Calculated properties

Calculations on the fifth transition state in the aqueous cleavage of the Zr-O bond of Zr(OH)3-OSi(OH)3 (a cluster model of a silicate of Zr) by H2O2 (keeping its O-O bond) (3 further explicit waters, etchant at 1 mol/L, a path on which the metal first binds the new group; at this point: Zr-O breaks) with B3LYP-D4/C-PCM yield an internuclear distance of the scissile Zr–O bond to the leaving group of 3.049 Å and an imaginary frequency (absolute value) of 97 cm^-1. With B3LYP-D4/C-PCM, we obtain for the second intermediate in the aqueous cleavage of the Zr-O bond of Zr(OH)3-OZr(OH)3 (a cluster model of ZrO2) by H3PO4 (no further explicit waters, etchant at 1 mol/L, a path on which the metal first binds the new group; at this point: with the bond whole and a new group other than water on the metal) an internuclear distance of the scissile Zr–O bond to the leaving group of 1.985 Å. Calculations on the TS of Zr–O bond cleavage by OH⁻ in water, for the Zr(OH)₃–OZr(OH)₃ cluster model of ZrO₂ (6 further explicit waters, etchant at 1 mol/L, hydrolysis; at this point: Zr-O breaks) with B3LYP-D4/C-PCM yield an internuclear distance of the scissile Zr–O bond to the leaving group of 3.259 Å and an imaginary frequency (absolute value) of 87 cm^-1.